{"compound": "W substituting for Ga together with added F near the amorphous SiO₂/amorphous InGaZnO₄ interface (structural model 2)", "system": "z = 6.8 Å into amorphous InGaZnO₄, with z = 0 at interface 1", "method": "HSE06", "remark": "one site in one model; includes a wider rearrangement of the stack; a lower state of another sort isn't counted; not checked against measurements", "F binding energy relative to interstitial F 7.0 Å into a-InGaZnO₄, positive if bound, EF at the VBM of a-InGaZnO₄ [eV]": 0.81}